Compound; Space group; System; Functional; Computed band gap [eV]
indium gallium aluminum arsenide InGaAlAs3; Imm2; (010) face, 6.2 Å slab; HSE06@PBE; 0.88